Computed values

a-InZnO (In:Zn = 1:2), O atom (bonded to 1 In and 2 Zn; 3.78 Å from the defect) at two interstitial H from a split H2 (charge 0; as one H on metal and a hydroxyl; the metals nearest to either H are Zn at 1.6 Å, Zn at 2.4 Å, Zn at 2.4 Å, Zn at 2.5 Å and In at 2.6 Å) by HSE06 on r2SCAN geometries (remark: such values missed their lab check; a learned potential made the glass) => nuclear quadrupole coupling constant C_Q of ¹⁷O 4.77 MHz